First-principles data

Within DD-PBE0 on HSE06 geometries, the C_N-C_N associate in aluminum nitride (charge +1, spin 1/2, about Cs symmetry, nucleus: Al with 3 N at 1.89 Å and 2 C at 1.94 to 2.30 Å, 1.94 Å from the atom with the most spin) (remark: this charge is never the stable one) is found to have a quadrupole coupling constant C_Q(²⁷Al) of 3.26 MHz and a net spin within the atom's Voronoi cell of 0.007 electrons.